a bilayer of GaSe-type Ga2SSe (S-Ga-Ga-Se from the bottom) on HfS2 midway between AbC AbbA and AbC BccB stacking, sites lettered from the bottom, anions in capitals, strained to a common lattice by optB86b-vdW (remark: not checked against measurements) → electrostatic potential difference (vacuum above minus vacuum below) 277.0 mV